Calculated properties

According to r2SCAN, for the best-conducting or the mean polarisation, ZnMn₂Te₄ (space group Fd3̄m) (remark: above a zero of ε1 at 1.51 eV that is too damped to count) has an energy of the lowest plasmon for the best-conducting or the mean polarisation of 16.07 eV. According to r2SCAN, for the best-conducting or the mean polarisation, CaZnSn (space group P6₃mc) (remark: above a zero of ε1 at 0.36 eV that is too damped to count) has an energy of the lowest plasmon for the best-conducting or the mean polarisation of 12.97 eV.